{"compound": "Zn5STe4", "space_group": "Cm", "system": "Cl substituting for Te (site 2 of 2), 1 in 12", "method": "PBEsol", "remark": "doubtful", "substitution energy [eV]": 0.6}
{"compound": "Zr2V3Al", "space_group": "R-3m", "system": "Si substituting for Al, 1 in 4", "method": "GAM", "substitution energy [eV]": -1.7}